1. Ti3AuAl2 (Cmmm), (100) surface, 7.8 Å film: PBEsol electron work function 4.11 eV
2. SrSc2TiO6 (Pmn21), neutral O vacancy (site 1 of 4), 40-atom cell, from the pure elements: r2SCAN E_form 5.79 eV
3. Ba4LaO5 (I4): r2SCAN lattice parameter a 8.621 Å, c lattice constant 5.459 Å, mass density 6.288 g/cm3, mean NN distance 2.576 Å, min. internuclear distance 2.473 Å
4. (0 1 0) Ni₂Sc₂Si surface (C2/c, no. 15), 7.5 Å slab: PBEsol electron work function 3.73 eV
5. (0 1 0) Co₆Ga₅Hf surface (Cmmm, no. 65), 18.3 Å slab: r2SCAN mean density of states in a window of roughly ±0.2 eV centred on EF 0.431 states/eV per atom, spin polarization ratio near the Fermi energy 17.79 %, largest atomic spin magnetic moment 1.541 μB
6. AgCa₂, thin film exposing the (101̄0) face, thickness ~7 Å, Sr replacing the outermost Ca atoms: SCAN+rVV10 mean density of states in a window of roughly ±0.2 eV centred on EF 0.845 states/eV per atom
7. (1 1 0) CaGa₃Ru₂ surface (Cmcm, no. 63), 18.1 Å slab: mTASK electron work function 3.42 eV
8. Mo₂V₅ (C2/m, no. 12): PBEsol Debye temperature ΘD from the average sound velocity 354.8 K
9. Mg₅Si₃ (Fmmm, no. 69), aluminum-for-silicon substitution (5-fold site), on 1 of 12 sublattice sites: r2SCAN mean density of states in a window of roughly ±0.4 eV centred on EF 0.315 states/eV per atom
10. B1 gallium mononitride, aluminum-for-gallium substitution, 6.25% Al-doped: HSE06 computed largest spacing between adjacent energy levels near the Fermi level 2.031 eV, computed occupied-unoccupied gap 2.031 eV [measured: undoped GaN (P63mc): band gap = 3.36 eV (bulk)]
11. AlO₆Sr₂Ti (Fm3̄m, no. 225), neutral oxygen-site vacancy, supercell size: 40 atoms, reference: pure elements: HSE06 (remark: doubtful: it includes the strain energy of another functional's geometry) E_form -1.48 eV
12. AlCa₃Na₃Sb₄ (P6₃mc, no. 186), scandium-for-calcium substitution, on 1 of 12 sublattice sites: r2SCAN+D3(BJ)-ATM (remark: doubtful) cell spin magnetic moment 0.500 μB, largest atomic spin magnetic moment 0.358 μB